First-principles data

Within rev-vdW-DF2//r2SCAN+rVV10, atomic H adsorbed on α-cristobalite SiO2(101) with 4.9 NH2 per nm² (adsorbate loading of 0.61 per nm²) (remark: not checked against measurements; the surface is metastable, as it has a lower form) is found to have an adsorption energy (negative if bound) of -0.44 eV and an adsorption energy using one-half the total energy of free H2 as the zero of 1.99 eV. Within rev-vdW-DF2//r2SCAN+rVV10, Cr(CO)6 adsorption on OH- and H-covered Si(100)-2×1, one OH and one H per dimer, all OH on the same side of the row (0.85 intact molecules per nm²) (remark: not checked against measurements; the clean slab may have lower forms) is found to have an adsorption energy (negative if bound) of -0.44 eV.